Computed values

| formula | case | functional | remark | result |
|---|---|---|---|---|
| a-In–Ga–Zn–O with cation ratio In:Ga:Zn = 2:1:2 | O atom (bonded to 3 In and 1 Ga at 2.00 to 2.40 Å), melt-quench model no. 7, without defects | r²SCAN | such values missed their lab check; a learned potential made the glass | ¹⁷O C_Q 2.19 MHz; asymmetry parameter η of the electric field gradient tensor 0.42 |
| a Si dangling bond (backed by two C and one N) near the interface of nitrided SiO2 on 4H-SiC(11-20) | 0.6 Å into the 4H-SiC from interface 1, total charge 0, reaction: Si• + H2O → Si-OH + H | r2SCAN+rVV10 + transition-state theory with a kT/h prefactor | one path at one site in one model; the bonds that change differ from those named; the reactants have a lower arrangement; not checked against measurements | log10 of the ZPE-corrected forward rate constant in s⁻¹ at 125 °C 7.0; log10 of the ZPE-corrected forward rate constant in s⁻¹ at 400 °C 9.6 |